First-principles data

At the r2SCAN level, monoclinic YLu₃O₃S₃ [Pm, No. 6] (remark: doubtful: it includes the strain energy of another functional's geometry) shows a mixing energy relative to Y₄O₃S₃ and Lu₄O₃S₃ in the Pm structure of -0.505 meV/atom. At the r2SCAN level, monoclinic Y₂Lu₂O₃S₃ [Pm, No. 6] (remark: doubtful: it includes the strain energy of another functional's geometry) shows a mixing energy relative to Y₄O₃S₃ and Lu₄O₃S₃ in the Pm structure of 5.296 meV/atom.